zinc-blende GaAs (space group F-43m), N on As's site next to a vacancy of Ga, charge -2, spin 1/2, about C1 symmetry, nucleus: As with 3 Ga at 2.44 to 2.47 Å, with the most spin | HSE06 hybrid DFT (remark: the isotropic part lacks core polarization; in a test radical the isotropic part was over 25% off the all-electron value) | ⁷⁵As A-tensor principal value closest to zero: 330 MHz | intermediate-magnitude principal value of the ⁷⁵As hyperfine tensor: 334 MHz | principal HFCC A(⁷⁵As), greatest in magnitude: 656 MHz